a-SiO2 (4.1 OH/nm²), reaction O-[C5H13O2Si]* + Hf(OtBu)4 → O-Hf(OtBu)3* + [C5H13O2Si]OtBu (Hf(OtBu)4 = tetrakis(tert-butoxo)hafnium) at a full inhibitor layer of trimethoxy(propyl)silane (bound by Si(nPr)(OMe)3 + H* → SiC5H13O2* + CH4O; 2.8 per nm²), less one molecule per cell,, 1.45 nm² supercell by r2SCAN+rVV10 (remark: not checked against measurements; an unconfirmed saddle; one patch of a glass that a learned potential made; the slab has a lower form) -> saddle-point energy relative to the isolated reactants 1.27 eV
amorphous Si3N4 with 4.3×10¹⁴ cm⁻² NH2 and 4.3×10¹⁴ cm⁻² NH, reaction N-H* + HfCpCl3 → N-Hf(C5H5)Cl2* + HCl (HfCpCl3 = trichloro(cyclopentadienyl)hafnium) at a full inhibitor layer of acetylacetone (enol) (bound by Hacac + NH2* → C5H7O2* + NH3; 3.4 per nm²), 1.16 nm² supercell by HSE06-D3(BJ)//r2SCAN+rVV10 (remark: not checked against measurements; from a constrained structure, not a true saddle; its edge-sharing tetrahedra may be unusually reactive; one patch of a glass that a learned potential made; the slab has a lower form) -> saddle-point energy relative to the isolated reactants 5.07 eV, activation energy Ea referenced to the adsorbed state 6.24 eV, inhibitor-induced shift in transition-state energy (inhibited minus uninhibited surface, each at its best site) 5.95 eV
a-Ta2O5 (4.7 OH/nm²), reaction [C4H12NSi]* + Ru(tmm)(CO)3 → [C4H12NSi]Ru(tmm)(CO)2* + CO (Ru(tmm)(CO)3 = tricarbonyl(trimethylenemethane)ruthenium) at a full inhibitor layer of bis(dimethylamino)dimethylsilane (bound by SiMe2(NMe2)2 + H* → SiC4H12N* + C2H7N; 3.1 per nm²), 1.27 nm² supercell by r2SCAN+rVV10 (remark: not checked against measurements; an unconfirmed saddle; one patch of a glass that a learned potential made; the slab has a lower form) -> saddle-point energy relative to the isolated reactants 1.39 eV, activation energy Ea referenced to the adsorbed state 1.83 eV
TiN(111), with a full layer of O in the places of the next N, and H on one O in three, carrying the product of O-H* + RuO4 → O* and (RuO4·H)*, reaction RuO3(OH)* + H2 → RuHO2(OH)2*, 0.93 nm² supercell by RPBE//r2SCAN+rVV10 (remark: not checked against measurements; the reference surface relaxed to a lower form) -> saddle-point energy relative to the isolated reactants 0.38 eV, ΔEr for forming the adsorbed products from the non-interacting reactants -0.86 eV